First-principles data

PET-OMat-S (machine-learned potential) predicts that La2Zr2BiSb (lanthanum zirconium bismuth antimonide) (Fmm2) has a V/N of 29 A^3/atom.

DFT (PBEsol) gives Ga5P4Sb (Cm) a V/N of 22 A^3/atom.

PET-MAD-S 1.6 (machine-learned potential) predicts that Rb3Na2AuSb2 (rubidium sodium gold antimonide) (R-3m) has a V/N of 34 A^3/atom.

r2SCAN meta-GGA predicts that the Ni-Pt-Pd-Tl compound NiPt3Pd8Tl4 (I4/mmm) has a V/N of 17 A^3/atom.